{"compound": "Ca5Mg", "space_group": "P-6m2", "system": "Al_{Mg} defect, 1 of 4 replaced", "method": "PBEsol", "average bond length at the dopant site (12 nearest neighbors) [Å]": 3.573, "relative change in volume per atom [%]": -0.234}
{"compound": "RbHS", "space_group": "P21/m", "system": "(010) facet, slab thickness = 15.1 Å", "method": "r²SCAN", "CBM depth below vacuum [eV]": 1.29}
{"compound": "V2Nb2C3Si", "space_group": "P3m1", "method": "r²SCAN+SOC", "electronic DOS in a window of about ±0.4 eV centered on the Fermi energy [states/eV per atom]": 0.530}
{"compound": "TeSeF", "space_group": "P-1", "system": "sheet, 1-layer slab", "method": "r²SCAN+D3(BJ)", "remark": "doubtful", "electron work function [eV]": 5.41}
{"compound": "RhCo6Ni2Al3", "space_group": "Fmmm", "system": "neutral Al-on-Co antisite (next to 4 Al, 4 Co, 2 Ni and 2 Rh), 36-atom cell", "method": "r²SCAN", "remark": "doubtful: the cells may differ in a second way, such as a distortion that only some of them made, so their differences needn't come from the stated change", "electronic DOS in a window of about ±0.4 eV centered on the Fermi energy [states/eV per atom]": 0.690, "spin polarization around the Fermi energy [%]": -49.64}
{"compound": "LaZn3Al", "space_group": "I4mm", "system": "(100) facet, slab thickness = 4.3 Å", "method": "PBEsol", "electron work function [eV]": 3.90}
{"compound": "YCo2SiP", "space_group": "I4mm", "method": "r²SCAN", "electronic DOS in a window of about ±0.4 eV centered on the Fermi energy [states/eV per atom]": 0.458, "spin polarization around the Fermi energy [%]": 16.92, "largest local spin magnetic moment μ_spin [μ_B]": 0.727}
{"compound": "Cr4GeC2P", "space_group": "P-6m2", "system": "Se_{P} defect, 1 of 4 replaced", "method": "r²SCAN", "cell parameter a [Å]": 3.043, "unit-cell edge length c [Å]": 11.59, "average bond length at the dopant site (6 nearest neighbors) [Å]": 2.482, "relative change in volume per atom [%]": 2.856}
{"compound": "Ni5Pt4", "space_group": "I4/mmm", "method": "MS-B86bl", "electronic DOS in a window of about ±0.4 eV centered on the Fermi energy [states/eV per atom]": 1.153, "spin polarization around the Fermi energy [%]": -47.17, "largest local spin magnetic moment μ_spin [μ_B]": 0.902}
{"compound": "SiTe", "space_group": "P-3m1", "system": "sheet, 1-layer slab", "method": "HSE06", "electronic DOS in a window of about ±0.2 eV centered on the Fermi energy [states/eV per atom]": 0.080}
{"compound": "Sc10Sb3As3", "space_group": "P-62m", "system": "neutral Sb interstitial, 32-atom cell", "method": "mBEEF", "electronic DOS in a window of about ±0.4 eV centered on the Fermi energy [states/eV per atom]": 0.735}
{"compound": "ordered InTe0.25Se0.5S0.25", "space_group": "Pm", "system": "Ge_{In} defect (site 4 of 8), 1 of 16 replaced", "method": "r²SCAN+D3(BJ)", "remark": "doubtful: the moment doesn't fit the electron count, so bands are partly filled on this k-mesh", "total spin magnetic moment of the cell [μ_B]": 0.556, "largest local spin magnetic moment μ_spin [μ_B]": 0.088}